Calculated properties

formula & functional & VBO (CdO − BiOF) [eV] & CBO (CdO − BiOF) [eV] \\
\hline
Fm-3m CdO(100) on P4/nmm BiOF(001) & r²SCAN+rVV10 with HSE06 band edges & 1.50 & -1.82 \\